formula	space group	theory	result
Sr₂PdO₄	Pbam, #55	r²SCAN	V_zz(Sr) -11.5 ×10²¹ V/m²; EFG asymmetry parameter η at the Sr site 0.59; magnitude of C_Q(Sr) 84.7 MHz; highest Sr NQR frequency 13.7 MHz
MnCoP	Pnma, #62	r²SCAN	elastic shear modulus 114 GPa; Young's modulus 280 GPa; negative ratio of transverse to axial strain 0.23; ρ 7.10 g/cm3; incompressibility K 171 GPa; Ranganathan–Ostoja-Starzewski anisotropy index 0.10
Na₄WO₅	P-1, #2	r²SCAN	⟨V_Bader⟩(Na) 7.9 Å3; ⟨V_Bader⟩(W) 8.9 Å3; ⟨V_Bader⟩(O) 15.6 Å3
CaF2-type platinum dialuminide	-	r²SCAN	electronic density of states N(E_F) with SO coupling 0.39 per eV per atom; spin-orbit-corrected cohesive energy E_coh 5.07 eV/atom